Mg6CdZnO8 [Cmmm], neutral H interstitial, 32 atoms per supercell, pure elements as reference
functional: SevenNet-0 (machine-learned potential)
defect formation enthalpy ΔH_f: 2.08 eV

MoRh2 [Cmcm], neutral Rh vacancy (next to 6 Mo and 6 Rh), 36-site supercell, μ_Rh at the Rh-rich limit
functional: DFT-PBEsol
defect formation enthalpy ΔH_f: 2.88 eV

RbTlS [R3m], neutral Tl-on-Rb antisite, 36-atom cell, from the pure elements
functional: AM05
remark: doubtful: it includes the strain energy of another functional's geometry
defect formation enthalpy ΔH_f: 1.26 eV

Mg6Pt5Au [P2/m], neutral Pt vacancy (next to 8 Mg and 4 Pt), 24 atoms per supercell, pure elements as reference
functional: DFT-PBEsol
defect formation enthalpy ΔH_f: 2.11 eV

Ga7P4AsSb2 [Cm], neutral Ga vacancy (site 3 of 7), 28 atoms per supercell, pure elements as reference
functional: rMS-RPBEl
remark: doubtful: it includes the strain energy of another functional's geometry
defect formation enthalpy ΔH_f: 2.76 eV

CsMg3CdAs3 [Pmm2], neutral Mg-on-Cd antisite, 32-atom cell, from the pure elements
functional: MS-B86bl
remark: doubtful: it includes the strain energy of another functional's geometry
defect formation enthalpy ΔH_f: -0.81 eV

Yb2CdS4 [I41/amd], neutral Cd vacancy, 28-atom cell, from the pure elements
functional: PET-OMat-S (machine-learned potential)
defect formation enthalpy ΔH_f: 3.58 eV

HfNbN2 [Pbcm], neutral N vacancy (next to 4 Hf and 2 Nb), 32-atom cell, from the pure elements
functional: N12
remark: doubtful: it includes the strain energy of another functional's geometry
defect formation enthalpy ΔH_f: 2.91 eV